DFT results

## Al<sub>6</sub>N<sub>4</sub>PAs (P3m1, trigonal)
HSE06 hybrid DFT results
remark: doubtful: it includes the strain energy of another functional's geometry
formation energy per atom: -0.90 eV/atom

## RbHS (Cmcm, orthorhombic), at a pressure of 4.5 GPa
r2SCAN meta-GGA results
atomic volume: 20.3 Å3/atom

## BaTi<sub>2</sub>Ir<sub>2</sub> (I4/mmm, tetragonal)
optB88-vdW results
density of states within about 0.2 eV of the Fermi energy: 0.995 states/eV per atom

## hcp Hf, +1% (10-10) biaxial strain, out-of-plane dimension fixed
r2SCAN meta-GGA results
minimum optical phonon frequency ω<sub>min</sub> at the Γ point (imaginary modes negative): 83.76 cm-1
electron-phonon coupling constant λ: 0.388
electron mean free path (EMFP) at 300 K: 5.333 nm
lab value: unstrained Hf (P63/mmc): electron–phonon coupling constant 0.34 (by McMillan's formula)

## Cu3AuAl4 (P4/mmm)
DFT-LDA results
density of states within about 0.2 eV of the Fermi energy: 0.318 states/eV per atom

## HfMoC (Fmmm, orthorhombic)
r2SCAN meta-GGA results
atomic volume: 13.0 Å3/atom

## delafossite LaCuO<sub>2</sub> (R-3m, rhombohedral), biaxially strained by +1.2% in the (0001) plane
HSE06 hybrid DFT results
calculated lowest direct bandgap: 3.911 eV
strain energy per atom: 2.877 meV atom⁻¹
mean biaxial stress (tension positive): 2.094 GPa

## CaSc<sub>2</sub>Ni<sub>3</sub> (P4/mmm, tetragonal)
DFT (PBEsol) results
density of states within about 0.2 eV of the Fermi energy: 0.666 states/eV per atom
isotropic shear modulus μ (Hill approximation): 36.13 GPa
isotropic Young's modulus in the Voigt–Reuss–Hill (VRH) scheme: 95.06 GPa
C11: 124.4 GPa
C12: 71.80 GPa
C13: 60.22 GPa

## P4Se3 (Pnma), on the lattice of As4Se3
r2SCAN+D3(BJ) results
minimum optical phonon frequency ω<sub>min</sub> at the Γ point (imaginary modes negative): 22.39 cm-1

## Mg<sub>3</sub>Hf<sub>2</sub>TiIr<sub>3</sub>Ga<sub>3</sub> (Imm2, orthorhombic), biaxially strained by +1.2% in the (001) plane
r2SCAN meta-GGA results
maximum first-shell bond length around magnesium: 3.294 angstrom
ε<sub>zz</sub> (z normal to the (001) plane): -1.747 %

## BaLiIn<sub>3</sub> (I-4m2, tetragonal)
DFT-LDA results
remark: doubtful: it includes the strain energy of another functional's geometry
formation energy per atom: -0.45 eV/atom

## Rh<sub>3</sub>PtB<sub>4</sub> (C222, orthorhombic)
r2SCAN+SOC results
remark: doubtful: it includes the strain energy of another functional's geometry
energy of mixing ΔE<sub>mix</sub> (reference states: PtB and RhB, both in space group I4/mmm): 25.76 meV atom⁻¹

## Ba<sub>2</sub>HfOS<sub>3</sub> (Immm, orthorhombic)
PBEsol+U results
atomic volume: 23.5 Å3/atom

## HfTaAu (P4/nmm)
r2SCAN meta-GGA results
c-axis resistivity–mean free path product: 24.38 10⁻¹⁶ Ω m²

## TiW (Fd-3m)
OFR2 results
density of states within about 0.2 eV of the Fermi energy: 1.495 states/eV per atom
avg. Fermi velocity v<sub>F</sub>: 4.028 10⁵ m/s

## Ba<sub>2</sub>Sb (Fm-3m, cubic)
HSE06 hybrid DFT results
atomic volume: 46.4 Å3/atom

## FrRuF<sub>6</sub> (R-3, rhombohedral)
HSE06 hybrid DFT results
atomic volume: 20.3 Å3/atom

## ScZr<sub>3</sub> (P4/mmm, tetragonal)
r2SCAN meta-GGA results
ρλ perpendicular to the c-axis: 9.801 10⁻¹⁶ Ω m²
c-axis resistivity–mean free path product: 13.31 10⁻¹⁶ Ω m²

## SrCa2AuN (P4/mmm)
r2SCAN meta-GGA results
atomic volume: 23.9 Å3/atom

## Y2TiNbGe2 (P-4m2), on the lattice of Sc2TiNbGe2
r2SCAN meta-GGA results
average distance from each atom to its closest neighbor: 2.743 angstrom
mean Y-site bond distance (CN = 5): 2.877 angstrom

## MnCo2Sn (Fm-3m), +3% uniaxial strain along [110], other dimensions held
r2SCAN+rVV10 results
calculated E<sub>gap</sub>: 0.00 eV

## Na<sub>2</sub>PbCdCl<sub>6</sub> (R3, rhombohedral), +1.5% uniaxial deformation along [1-100], cell otherwise fixed
DFT (PBEsol) results
strain energy per atom: 0.717 meV atom⁻¹
axial stress under uniaxial loading (tensile positive): 0.580 GPa

## InYTe<sub>2</sub> (R3m, rhombohedral)
r2SCAN meta-GGA results
calculated E<sub>gap</sub>: 0.27 eV

## SrVZnF6 (P312)
HSE06 hybrid DFT results
formation energy per atom: -3.27 eV/atom

## CsScCdBr<sub>6</sub> (P312, trigonal)
HSE06 hybrid DFT results
B<sub>0</sub>: 13 GPa

## CaSe<sub>2</sub> (C2/c, monoclinic)
HSE06 hybrid DFT results
formation energy per atom: -1.37 eV/atom

## SrYGa (I4/mmm)
r2SCAN+SOC results
formation energy per atom: -0.42 eV/atom

## B2 TiCo (Pm-3m)
MS2 results
magnetization M: 0.47 μ_B/atom

## NiW<sub>3</sub>B<sub>4</sub> (Cm, monoclinic)
r2SCAN meta-GGA results
minimum first-shell distance around W: 2.269 angstrom
maximum first-shell bond length around tungsten: 2.403 angstrom

## BaCoSiO<sub>6</sub> (P312, trigonal)
HSE06 hybrid DFT results
remark: not the ground state
electron effective mass: 1.50 m0

## W<sub>3</sub>MoSO<sub>7</sub> (Pm, monoclinic)
r2SCAN meta-GGA results
remark: doubtful: it includes the strain energy of another functional's geometry
formation energy per atom: -1.88 eV/atom

## ZrCoPtZn (F-43m, cubic)
DFT (PBEsol) results
minimum optical phonon frequency ω<sub>min</sub> at the Γ point (imaginary modes negative): 139.2 cm-1